Computed values

Crystal & Symmetry & Case & Method & Remark & Energy of formation [eV] \\
\hline
Mg₃SeTe₂ & I4̄m2 & neutral missing magnesium atom (v_Mg) (next to 2 Se and 2 Te), 30-atom supercell, referenced to the pure elements & PBE+D4 & doubtful: it includes the strain energy of another functional's geometry & 4.28 \\